First-principles data

optB88-vdW gives TiMoN2 (Cc) ((100) biaxial strain, ε = +0.75%) a density of states within about 0.4 eV of the Fermi level of 0.400 states/eV per atom. MS2 gives spinel NiCo2S4 a density of states within about 0.4 eV of the Fermi level of 0.543 states/eV per atom. DFT-PBE predicts that Fe7NiB4 (Amm2) (2.5 GPa) has a density of states within about 0.4 eV of the Fermi level of 0.757 states/eV per atom, a spin polarisation near the Fermi level of -17.30 % and a largest spin moment on one atom of 2.020 μB. DFT-PBEsol gives Fe3O4 (Fd-3m) ((110) biaxial strain, ε = -1.6%) (remark: not the ground state) a density of states within about 0.4 eV of the Fermi level of 0.860 states/eV per atom, a spin polarisation near the Fermi level of -91.12 %, a largest spin moment on one atom of 3.352 μB, an energy relative to the unstrained cell of 2.298 meV/atom and a mean in-plane stress, positive in tension of -2.863 GPa. In the lab, unstrained Fe3O4 (Fd-3m) shows an ordered moment of 3.82 μB (for Fe, A site, polarized neutron diffraction). vdW-DF2 predicts that Cu2SSe (P3m1) has a density of states within about 0.4 eV of the Fermi level of 0.304 states/eV per atom. DFT-r2SCAN gives InAgO (Cmme) a density of states within about 0.4 eV of the Fermi level of 0.132 states/eV per atom. DFT-PBE predicts that TaSi5C6 (R3) (remark: doubtful) has a density of states within about 0.4 eV of the Fermi level of 0.221 states/eV per atom. DFT (LDA) gives 1T'-MoTe2 a density of states within about 0.4 eV of the Fermi level of 0.361 states/eV per atom. DFT-PBE predicts that MnFePd (Fmm2) has a density of states within about 0.4 eV of the Fermi level of 1.298 states/eV per atom and a largest spin moment on one atom of 2.756 μB. optB88-vdW gives IrPtNi6Si8 (Pm) ((001) biaxial strain, ε = +1.2%) a density of states within about 0.4 eV of the Fermi level of 0.276 states/eV per atom. RPBE predicts that CoNiSi4 (P4/nmm) has a density of states within about 0.4 eV of the Fermi level of 0.223 states/eV per atom. DFT-PBEsol predicts that HfZrAu2Al2 (P-62m) has a density of states within about 0.4 eV of the Fermi level of 0.451 states/eV per atom. DFT-PBE predicts that HfTiV2O8 (Imm2) (under biaxial strain of +1.6% in the (001) plane, other dimensions fixed) has a density of states within about 0.4 eV of the Fermi level of 0.325 states/eV per atom, a spin polarisation near the Fermi level of 95.95 % and a largest spin moment on one atom of 1.168 μB. PBE+D3 gives Ba3Au2 (R-3) ((0001) biaxial strain, ε = +1%) a density of states within about 0.4 eV of the Fermi level of 0.789 states/eV per atom. DFT-PBEsol predicts that δ-MoN (P63mc) (-4.5% uniaxial strain along [0001]) (remark: doubtful: the average over energy may be far from the value at the Fermi level itself, and can even change the other way) has a density of states within about 0.4 eV of the Fermi level of 0.368 states/eV per atom. DFT-PBEsol predicts that Hf3Mo2WC3N3 (P31m) ((0001) biaxial strain, ε = -2%) has a density of states within about 0.4 eV of the Fermi level of 0.348 states/eV per atom, an energy relative to the unstrained cell of 20.51 meV/atom and a mean in-plane stress, positive in tension of -15.29 GPa.